First-principles data

1. EuCu3O4 in Pm-3n: r2SCAN formation energy -1.5 eV per atom
2. potassium strontium antimonide KSrSb in P4/nmm: r2SCAN formation energy -0.9 eV per atom
3. HgCo(SeCN)$_4$ (cobalt mercury tetraselenocyanate) in I$\bar{4}$: r2SCAN formation energy 0.2 eV per atom
4. cesium iron chromium fluoride Cs$_2$FeCrF$_8$ in P$\bar{6}$2m: r2SCAN+rVV10 formation energy -3.0 eV per atom
5. manganese platinum fluoride MnPtF$_6$ in Fm$\bar{3}$m: r2SCAN formation energy -2.1 eV per atom
6. BaCo$_2$V$_2$O$_8$ (barium cobalt vanadate) in R$\bar{3}$: r2SCAN+U formation energy -2.3 eV per atom
7. BaReO3 in P63/mmc: r2SCAN formation energy -2.3 eV per atom
8. IrBi2 in P21/c: r2SCAN formation energy 0.0 eV per atom
9. intermetallic SmCd$_3$ in I4/mmm: r2SCAN formation energy -0.3 eV per atom
10. sodium lithium aluminum fluoride NaLi$_2$AlF$_6$ in P4$_2$/n: r2SCAN formation energy -3.4 eV per atom
11. sodium zirconium bromide Na$_2$ZrBr$_6$ in P$\bar{3}$1m: r2SCAN formation energy -1.7 eV per atom
12. rubidium protactinium tantalum selenide Rb$_2$PaTaSe$_6$ in P$\bar{3}$m1, NSP calculation: r2SCAN+rVV10 formation energy -1.3 eV per atom